DFT results

## TiAlN₂ (#141), interstitial silicon diffusion, an ordered alloy
DFT (r2SCAN) results
Bader atomic charge of silicon in the transition-state configuration: 0.86 e
magnetic moment of Si at the transition state: 0.0 μB
defect relaxation volume in the saddle-point configuration: 23.2 Å^3
shortest Si–N separation in the transition-state geometry: 1.73 Å
shortest Si–Al separation in the transition-state geometry: 2.03 Å
shortest Si–Ti separation in the transition-state geometry: 2.15 Å